[HSE06] Bi2AsTe [R-3m], (10-10) surface, thickness t = 6.5 Å: work function = 4.38 eV
[r²SCAN+D3(BJ)] Zn2Pd5Si [Pbam], (100) surface, thickness t = 13.4 Å: work function = 4.49 eV
[LDA] VMoSi [P-62m], (10-10) surface, 11.5 Å film: work function = 4.96 eV
[WC] CoLaSb2 [P4/nmm], (101) surface, thickness t = 11.9 Å: work function = 4.12 eV
[PBEsol] IrNi [I41/amd], (001) surface, 7.5 Å film: work function = 5.46 eV
[PBEsol] AlV3 [Cmmm], (010) surface, thickness t = 4.2 Å: work function = 4.83 eV
[HSE06] Zr4HfC5 [I4/mmm], (110) surface, thickness t = 7.0 Å: work function = 3.79 eV
[HSE06] Al2RhLa, (001) film, thickness: approx. 11 Å, indexing: ordered cell, substitution: Sn for outermost Al: work function = 4.13 eV